First-principles data

r2SCAN+SOC predicts that C10H14CuIS2 (space group C2/m) has a VB spin splitting of 0.00 meV, a spin-splitting parameter α of the valence band of 0.00 eV Å, a magnitude of the conduction-band spin splitting of 0.00 meV and a CB spin-splitting coefficient α of 0.00 eV Å.
r2SCAN predicts that half-Heusler LuNiBi (space group F-43m) has a hull distance of 0.0 meV per atom, a cohesive energy of 4.45 eV/atom, a density ρ of 11.47 g/cc and a heat of formation with spin-orbit effects included of -0.654 eV/atom.